Compound; Space group; Case; Theory; Remark; Result; experiment
the gas-phase reaction GaH3 + H2O → GaH2(OH) + H2; -; -; transition-state theory on ωB97M(2)//PBE0-D3(BJ); "not checked against measurements; the barrier from the reactants' complex may be much higher"; "log10(k′/s⁻¹), with k′ the pseudo-first-order rate constant at 100 Pa co-reactant and 200 °C -1.8; log10(k′/s⁻¹), with k′ the pseudo-first-order rate constant at 100 Pa co-reactant and 300 °C -0.9; log10(k′/s⁻¹), with k′ the pseudo-first-order rate constant at 100 Pa co-reactant and 400 °C -0.2"; -
amorphous oxide of In and Ga in the atomic ratio 1:5; -; "Ga atom (bonded to 4 O; 3.47 Å from the defect) at an O vacancy (charge 0; the missing O was bonded to 3 Ga; nearest metals Ga at 1.5 Å, Ga at 1.6 Å, Ga at 2.2 Å, Ga at 3.5 Å and Ga at 3.9 Å)"; r²SCAN; "such values missed their lab check; a learned potential made the glass; the sign means little, as η is near 1"; "gallium-71 quadrupolar coupling C_Q -19.3 MHz; quadrupole asymmetry parameter η 0.98"; -
bare a-HfO2 slab; -; ligand transfer O* + Hacnac → O-H* + acnac* (acnac = 4-iminopent-2-en-2-olate), which hands acnac to a top Hf atom (originally bonded to 5 O), periodic surface cell, 1.19 nm² in area; r²SCAN+rVV10; one patch of a glass that a learned potential made; "length of the newly formed O-Hf bond in the product 1.98 Å; length of the newly formed H-O bond in the product 1.05 Å"; -
gaseous Cr(CO)3; -; name: tricarbonylchromium; B2GP-PLYP-D3(BJ)//ωB97X-D3(BJ); a ground state's spin is unsure; "ΔE_elec(singlet − quintet) -1.17 eV; ΔE_elec(triplet − quintet) 0.35 eV"; -
amorphous oxide of In and Ga in the atomic ratio 2:1; -; "O vacancy (charge +1; the missing O was bonded to 2 In and 2 Ga; nearest metals Ga at 1.8 Å, In at 2.5 Å, Ga at 2.6 Å, In at 2.8 Å and Ga at 3.4 Å)"; HSE; "not checked against measurements; a learned potential made the glass; it may ionize in a larger cell"; energy relative to the average of the two neighboring charge states (positive if this form is never stable) 1.46 eV; -
zinc-blende GaP; F-43m, #216; iron at the gallium position; HSE; "less sure for a partly filled d or f shell; this method missed its lab check"; "acceptor ionization energy (-/0) 0.68 eV; (-/0) charge transition level below the CBM 1.58 eV"; GaP (F-43m): defect level above the valence band = 0.82 eV (for Fe, first acceptor, substitutional, DLTS), defect level below the conduction band = 0.26 eV (for Fe, acceptor, one of two levels)
one Ge atom filling a single Mo vacancy 0.6 Å beneath the Si-terminated (110) facet of Mo3Si; -; -; r²SCAN+rVV10 on rescaled rev-vdW-DF2 geometries; the same calculation in rev-vdW-DF2 missed its lab check on pure metals; "substitutional formation energy E_form (Ge supplied by solid germanium, Mo removed to solid molybdenum) 1.24 eV; ΔE_seg (this site minus the equivalent site at 4.1 Å depth) -0.59 eV"; -
ring cleavage of surface-bound cyclo[C(CH2CH3)(O)CHCHCHCH] to give the open-chain species CH3CH2C(O)CHCHCHCH* on Ru(0001); -; -; harmonic transition-state theory on r²SCAN+rVV10//rev-vdW-DF2; the same calculation in rev-vdW-DF2 missed its lab check on barriers; "log10 of the forward rate constant in s⁻¹ at 200 °C 7.4; log10 of the forward rate constant in s⁻¹ at 300 °C 8.4; log10 of the forward rate constant in s⁻¹ at 400 °C 9.1; log10 kb(300 °C) in s⁻¹, backward reaction 0.4"; -
OH-terminated amorphous SiO2 (4.1 OH nm⁻²); -; "reaction O-H* + InMe3 → O-InMe2* + CH4 (InMe3 = trimethylindium) at a full inhibitor layer of (dimethylamino)trimethylsilane (bound by SiMe3(NMe2) + H* → SiC3H9* + C2H7N; 2.8 per nm²), less one molecule per cell,, 1.45 nm² supercell, gas pressure 10 Pa"; transition-state theory on optB88-vdW//r²SCAN+rVV10; "not checked against measurements; one patch of a glass that a learned potential made; the slab has a lower form; with estimated vibrations"; "activation energy for reaction out of the adsorbed state from the Arrhenius equation at 250 °C 0.71 eV; lg(k/s⁻¹) for the reaction starting from the adsorbed state, 250 °C 6.3; log10 of the reverse rate constant in s⁻¹ at 250 °C -6.6; EA (Arrhenius) for volatile product desorption at 250 °C 0.20 eV; log10 of the desorption rate constant of the gaseous product in s⁻¹ at 250 °C 11.3; decadic logarithm of the reaction probability per incident molecule at 250 °C -5.7"; -
amorphous oxide of In and Zn in the atomic ratio 1:1; -; "O atom (bonded to 3 In and 1 Zn; to 2 In and 2 Zn without the defect; 2.73 Å from the defect) at an O vacancy holding two H (charge 0; as two H on metals; the missing O was bonded to 2 In and 1 Zn; nearest metals Zn at 1.9 Å, In at 2.0 Å, In at 2.1 Å, In at 3.1 Å and In at 3.4 Å)"; r²SCAN; "such values missed their lab check; a learned potential made the glass; includes a lasting rearrangement of the glass"; "¹⁷O quadrupolar coupling constant C_Q 2.02 MHz; quadrupole asymmetry parameter η 0.40"; -
TaSi2; P6422, #181; (10-11)-oriented surface, outer planes as cut: Si/Si/Si/TaSi at depths of 0.0/0.1/0.7/1.2 Å; optB88-vdW//rev-vdW-DF2; not checked against measurements; workfunction 5.06 eV; TaSi2 (P6222): work function = 4.71 eV (298 K)
tetragonal ZrO2:Si,Sn (P42/nmc, 6.25% Si and 6.25% Sn relative to all cations); -; relaxed lattice parameters and positions (zero stress), one Zr28Si2Sn2O64 SQS, no configurational averaging; r²SCAN+rVV10; "not checked against measurements; the tetragonal cell is distorted, and is tetragonal only on average; the cell is held, and may deform if free"; direction-averaged optical permittivity 4.91; -
short-circuited Ta(110)/wurtzite Al0.67Sc0.33N(0001)/Ta(110) capacitor; -; 8 cation planes thick, ordered alloy with zigzag chains of the rarer cation, bcc Ta strained to fit the film, single domain; PBEsol on r²SCAN+rVV10 geometries; "the same calculation in r2SCAN+rVV10 missed its lab check; the electrode is strained by up to 5.2%; an interface reacted; includes any change in the interface's bonding"; ΔφBn on switching P from pointing toward the electrode to pointing away from it -0.08 eV; -
MoO(C2H5)Cl2 adsorbed on the Mo(110) surface; -; -; optB88-vdW//rev-vdW-DF2; the same calculation in rev-vdW-DF2 missed its lab check; formation energy relative to Mo(s), CH4(g), HCl(g), H2O(g) and H2(g) -3.51 eV; -
stepped 4H-SiC(000-1) surface with bilayer steps, H-terminated except at the reaction site; -; reaction F* + H* → HF(g) (recombinative desorption) at an atom of a step's edge and a top atom bonded to it (Si-F and C-H), slab model with a 2.62 nm² lateral cell; HSE06-D3(BJ)//r²SCAN+rVV10; "r2SCAN+rVV10 missed its lab check on barriers; the saddle may be that of another motion"; "activation barrier 4.02 eV; Eb,rev referenced to the adsorbed products 0.00 eV; energetic span of the reaction path, desorption included (largest rise from any state to a later one) 4.34 eV"; -
amorphous Al2O3 with a surface OH density of 7.2 nm⁻²; -; Hf atom (bonded to 4 F, and to 3 O of the surface) of intact adsorbed HfF4, surface coverage 0.90 nm⁻²; r²SCAN ΔSCF on r²SCAN+rVV10 geometries; "not checked against measurements; one small patch, and a learned potential made the glass; the surface is metastable, as it has a lower form; a bond of the surface opens; less sure for a transition metal in a compound"; "Hf 4f7/2 XPS peak shift in binding energy, referenced to Hf with 4 bonded F neighbours in HfF4 vapour -3.12 eV; Hf 4f7/2 XPS shift due to initial-state effects, relative to Hf with 4 bonded F neighbors in HfF4 vapor -1.62 eV; final-state effect on the Hf 4f7/2 core-electron binding energy shift from Hf bonded to 4 F in gaseous HfF4 -1.50 eV"; -
SiI2N(C(CH3)(NCH(CH3)2))(CH(CH3)2) on Si-terminated CoSi2(111); -; -; rev-vdW-DF2; -; "smallest bond length between N of the adsorbate and Si of the surface 1.95 Å; smallest bond length between Si of the adsorbate and Co of the surface 2.21 Å; minimum Si-Si bond length between adsorbate and surface 2.83 Å; longest C-C bond length in the adsorbate 1.54 Å; longest intra-adsorbate C-N bond length 1.50 Å; intramolecular N–Si bond length of the adsorbed species 1.83 Å"; -
amorphous SiOCN containing 11 atomic percent hydrogen (modeled as Si40O40N18C10H14); -; reaction Si-C + H2O → Si-OH + H-C of one molecule with one Si-C bond, at one 1.88 Å bond picked as typical, with the attacked Si bonded to 2 O, 1 N and 1 C, and the leaving C to 2 H and 2 Si at angles of 106°, 106° and 129° to the bond, at the transition state; r²SCAN+rVV10; the glass is a bond-switching model; "ν_imag (rest of the glass frozen) 1176 cm^-1; distance of the departing carbon atom from the attacked silicon atom 2.13 Å; separation between the Si under attack and the incoming molecule's O 1.78 Å; distance between the attacking molecule's oxygen and the transferring hydrogen 1.12 Å; d(C_leaving–H_transferred) 1.47 Å"; -
the reaction SiH2Cl2* → SiH2Cl* + Cl* on Si-terminated PtSi(011) (axes b < a < c); -; -; rev-vdW-DF2; -; "breaking Cl-Si bond distance at the TS 2.43 Å; rigid-slab imaginary frequency at the first-order saddle point, given as a positive number 208 cm^-1; total net Bader charge of the adsorbed species in the TS geometry -0.18 e; zero-point energy correction to the forward activation energy -0.05 eV"; -
a-In–Ga–Zn–O with cation ratio In:Ga:Zn = 5:1:6; -; "O atom (bonded to 3 In and 1 Zn; 3.21 Å from the defect) at an O vacancy holding one H (charge +1; as H on metal; the missing O was bonded to 1 In, 1 Ga and 2 Zn; nearest metals Zn at 1.9 Å, In at 2.0 Å, Ga at 2.9 Å, Zn at 3.5 Å and Zn at 3.6 Å)"; HSE06 on r²SCAN geometries; "such values missed their lab check; a learned potential made the glass; includes a lasting rearrangement of the glass; the sign means little, as η is near 1"; ¹⁷O quadrupolar coupling constant C_Q -2.44 MHz; -
interstitial hydrogen in amorphous indium gallium zinc oxide (In:Ga:Zn = 1:2:1); -; -; r²SCAN; "a learned potential made the glass; probably too shallow; leaves out levels buried in the valence band"; inter-site standard deviation of the occupied Kohn-Sham eigenvalue of H, charge -1 0.15 eV; -
hexagonal BN; -; missing boron atom, at the measured lattice, charge -3, atom: N with 3 B at 1.42 to 1.66 Å, 1.9 Å from the defect; PBEsol ΔSCF on r²SCAN geometries; such values missed their lab check; N 1s core-electron binding energy shift (ΔCEBE) relative to the pristine lattice -3.87 eV; -
Zr3Cu4Si6; I4/mmm, #139; geometry optimized at the r²SCAN level; LAK; -; "(ρ₀λ)_a, constant mean free path 19.1 ×10⁻¹⁶ Ω m²; ρ₀λ product along c (constant mean free path approximation) 52.8 ×10⁻¹⁶ Ω m²; ρλ product (constant mean free path, from the direction-averaged conductivity) 24.2 ×10⁻¹⁶ Ω m²"; -
gaseous Ga(OH2)⁺; -; singlet, cation of: aquagallium; ωB97X-D3(BJ); -; "harmonic frequency ω_1 (of 6 modes, lowest first) 250 cm^-1; harmonic frequency ω_2 (of 6 modes, lowest first) 325 cm^-1; harmonic frequency ω_3 (of 6 modes, lowest first) 455 cm^-1; harmonic frequency ω_4 (of 6 modes, lowest first) 1644 cm^-1; harmonic frequency ω_5 (of 6 modes, lowest first) 3771 cm^-1; harmonic frequency ω_6 (of 6 modes, lowest first) 3858 cm^-1"; -